Computed values

With HISS, we obtain for the (110) AlIn2As3 surface (C2221, No. 20) (5.6 Å thick) (remark: doubtful: the cells may differ in a second way, such as a distortion that only some of them made, so their differences needn't come from the stated change) a calculated electronic band gap of 1.02 eV. With HISS, we obtain for AgAuPdCa (I-4m2, No. 119) a calculated electronic band gap of 0.00 eV. With r2SCAN+rVV10, we obtain for CdPd5 (C2/m, No. 12) a calculated electronic band gap of 0.00 eV. Calculations on an atomically thin sheet of PbAt2 (R-3m, No. 166) (2-layer) with HSE06 yield a calculated electronic band gap of 2.50 eV.